DFT results

We ran PBEsol on RuCo2Ni2Al5 in Cm, no. 8 (remark: doubtful: it relaxed to a cell whose proportions differ from the given one's by over 8%) and found that its volume per atom is 12 Å³ per atom.

When MnNiCu2 in I-4m2, no. 119 is calculated with PBEsol (remark: without LO-TO splitting), the ω_max(Γ) is 272 cm⁻¹.

When the (010) surface of Sn2Si5C in Cm (3.9 Å film) is calculated with r2SCAN, the ionization potential (IP) is 4.8 eV.

When a vanadium atom occupying a tantalum lattice site in CrB-type tantalum monoboride (1 in 14) is calculated with r2SCAN, the substitution energy is 0.3 eV.

When the (10-10) surface of Nb2GaN in P63/mmc (10.8 Å film) is calculated with PBEsol, the WF is 4.1 eV.

When BaSrSb2O7 in Amm2, no. 38 is calculated with r2SCAN, the theoretical density is 6.028 g/cm3, the average nearest-neighbour interatomic distance is 2.068 Å, the a-axis lattice constant is 5.771 Å, the cell parameter along the b axis is 4.010 Å, the unit-cell edge length c is 27.63 Å and the mean separation ⟨d⟩ between strontium and its 6 closest neighbors is 2.608 Å.

We ran PBEsol on the point defect Al_In (4-fold site) in In5S8 in I-4m2, no. 119 (1 in 10) and found that its a-axis lattice constant is 7.462 Å, its unit-cell edge length c is 10.58 Å, its mean dopant-site bond length (CN = 4) is 2.309 Å and its ΔV_atom/V_atom is -2.851 %.

We ran r2SCAN on MgCo4Ga3 in R-3m and found that its incompressibility is 177 GPa.

When the YAlN2(010) surface in Pna21, no. 33 (14.0 Å film) is calculated with HSE06, the calculated direct band gap is 3.062 eV.

When the point defect Au_Sn in Cu3Sn in P63/mmc, no. 194 (1 in 6) is calculated with HSE06, the electronic density of states near the Fermi level (within about 0.4 eV) is 0.229 states/eV per atom.

We ran HISS+SOC on a sheet of SiTe in Cmc21 (1 layer) and found that its ionization potential (IP) is 5.1 eV.

When chalcopyrite silver aluminium telluride is calculated with DD-RSH-CAM, the calculated largest energy gap near the Fermi level is 2.245 eV and the calculated occupied-unoccupied gap is 2.245 eV. When it is measured, the band gap is 2.27 eV (chalcopyrite, 300 K).

We ran r²SCAN+SOC on the Pt2AgZn2(101) surface in P4/mbm, no. 127 (10.5 Å film) and found that its electronic density of states near the Fermi level (within about 0.2 eV) is 0.334 states/eV per atom.

We ran HSE06 on Ta2AlRh5 in Fmm2 (close pair) and found that its electronic density of states near the Fermi level (within about 0.4 eV) is 0.266 states/eV per atom.

We ran r2SCAN on the point defect Hg_Ga (site 2 of 3) in MnGa in R-3m, no. 166 (1 in 13) and found that its a-axis lattice constant is 12.80 Å, its unit-cell edge length c is 8.023 Å, its mean dopant-site bond length (CN = 13) is 2.915 Å and its ΔV_atom/V_atom is 3.079 %.

We ran PBEsol on a film, in (10-10) orientation, of gallium trifluoride (about 7 Å thick) and found that its a-axis lattice constant is 4.988 Å, its cell parameter along the b axis is 13.12 Å, its average nearest-neighbour interatomic distance is 1.804 Å and its distance between the outermost atomic planes is 8.317 Å.